First-principles data

## Co2Pd9Au in P4/mmm, Mn substituting for Co, 1 in 8
PET-OMat-S (machine-learned potential) results
substitution energy: -1.1 eV

## tetragonal RbK2Mn2F7 in I4/mmm, tetragonal, Ga_Mn defect, 1 in 4
SCAN+rVV10 results
remark: not the ground state; doubtful: it includes the strain energy of another functional's geometry
substitution energy: 2.6 eV

## trigonal In5AlP5Sb in P3m1, trigonal, Ge_P defect (site 2 of 5), 1 in 15
HSE06 results
remark: doubtful: it includes the strain energy of another functional's geometry
substitution energy: 1.4 eV

## AlB2-type vanadium diboride in P6/mmm, hexagonal, Cl_B defect, 1 in 16
HSE06 results
substitution energy: 9.3 eV

## orthorhombic Ta2NbWSe8 in Pmm2, orthorhombic, P_Se defect (next to 1 Ta and 2 W), 1 in 16
HSE06 results
remark: doubtful: it includes the strain energy of another functional's geometry
substitution energy: 1.3 eV

## monoclinic Cs2PdSeTe in Cm, monoclinic, Bi_Te defect, 1 in 7
vdW-DF2 results
remark: doubtful: it includes the strain energy of another functional's geometry
substitution energy: 1.5 eV

## cubic HfMnIr2 in Fm-3m, cubic, Rh_Ir defect, 1 in 16
PBEsol results
substitution energy: -0.2 eV

## tetragonal Sr2Cu2SSeF2 in P4mm, tetragonal, Mn_Cu defect, 1 in 8
HSE06 results
remark: doubtful: it includes the strain energy of another functional's geometry
substitution energy: 0.9 eV

## rhombohedral Y8GaTe4S3 in R-3m, rhombohedral, P_Te defect (site 1 of 2), 1 in 8
LDA results
remark: doubtful: it includes the strain energy of another functional's geometry
substitution energy: -0.4 eV

## tetragonal PdSe (palladium(II) selenide) in P42/m, tetragonal, C_Se defect, 1 in 16
r2SCAN results
substitution energy: 3.9 eV

## TlSe-type In0.5Ga0.5Te, Nb_Ga defect, 1 in 8
HSE06 results
substitution energy: 1.1 eV

## orthorhombic ZnAlNO in Pca21, orthorhombic, As_N defect, 1 in 8
HSE06 results
substitution energy: 3.7 eV

## monoclinic Pt2Te3 in C2/m, monoclinic, Ge_Pt defect (next to 3 Pt and 3 Te), 1 in 12
MACE-MPA-0 (machine-learned potential) results
substitution energy: 1.0 eV

## Pb4Sn3S4Se3 in Cm, Cl substituting for S (site 3 of 4), 1 in 12
r2SCAN results
remark: doubtful: it includes the strain energy of another functional's geometry
substitution energy: -0.1 eV

## tetragonal ScZrRh2 in P4/mmm, tetragonal, W_Sc defect, 1 in 8
r2SCAN results
substitution energy: 2.8 eV

## β-cobalt sulfate, N_O defect (3-fold site), 1 in 32
PBEsol results
remark: not the ground state
substitution energy: 3.1 eV

## monoclinic Ba2InSbSe5 in P21, monoclinic, Br_Se defect (next to 1 In and 2 Sb), 1 in 20
rev-vdW-DF2 results
remark: doubtful: it includes the strain energy of another functional's geometry
substitution energy: -0.3 eV

## trigonal Bi3Sb3Se2Te7 in P3m1, trigonal, S_Te defect (site 7 of 7), 1 in 21
LDA results
substitution energy: -0.2 eV

## Ba2MgO3 in C2/c, As substituting for O (site 1 of 4), 1 in 12
HSE06 results
remark: doubtful: it includes the strain energy of another functional's geometry
substitution energy: 5.8 eV

## monoclinic LaZnC in C2/m, monoclinic, Ga_Zn defect, 1 in 8
r2SCAN results
substitution energy: -0.7 eV

## MgCd5S2Se4 in R3, P substituting for Se (next to 3 Cd and 1 Mg), 1 in 8
PET-OMat-S (machine-learned potential) results
substitution energy: 2.0 eV

## Nb2MoCu in P4/mmm, W substituting for Mo, 1 in 8
BEEF-vdW results
remark: doubtful: it includes the strain energy of another functional's geometry
substitution energy: 0.2 eV

## trigonal ordered Zr0.25Ti0.75V2 in P3m1, trigonal, Hf_V defect (site 1 of 4), 1 in 24
r²SCAN+rVV10 results
substitution energy: 0.8 eV

## tetragonal barium titanate in P4mm, tetragonal, Y_Ba defect, 1 in 8
mBEEF results
remark: doubtful: it includes the strain energy of another functional's geometry
substitution energy: -0.2 eV

## rhombohedral CdIn4As4Se in R3m, rhombohedral, S_As defect (site 1 of 4), 1 in 16
LDA results
remark: doubtful: it includes the strain energy of another functional's geometry
substitution energy: -0.4 eV

## orthorhombic LaVO3 (lanthanum vanadite) in Pnma, orthorhombic, As_O defect (5-fold site), 1 in 24
PBEsol results
remark: not the ground state
substitution energy: 6.7 eV

## trigonal CdO (cadmium oxide) in P3m1, trigonal, In_Cd defect (site 2 of 6), 1 in 24
BEEF-vdW results
remark: doubtful: it includes the strain energy of another functional's geometry
substitution energy: -1.2 eV

## monoclinic Nb3Ni5Sb5 in C2, monoclinic, Mo_Nb defect (site 1 of 2), 1 in 6
LDA results
remark: doubtful: it includes the strain energy of another functional's geometry
substitution energy: 1.4 eV

## Y2PtAl6Ge4 in R-3m, As substituting for Ge (7-fold site), 1 in 16
r²SCAN+rVV10 results
remark: doubtful: it includes the strain energy of another functional's geometry
substitution energy: -0.4 eV

## rhombohedral SrPdF6 in R-3, rhombohedral, S_F defect, 1 in 24
PBEsol results
substitution energy: 3.5 eV

## tetragonal MgCdHg2Se4 in I-42m, tetragonal, Zn_Cd defect, 1 in 4
HSE06 results
substitution energy: -0.1 eV

## orthorhombic Ca2AgCu4As3 in C222, orthorhombic, Se_As defect (4-fold site), 1 in 9
HSE06 results
substitution energy: -0.3 eV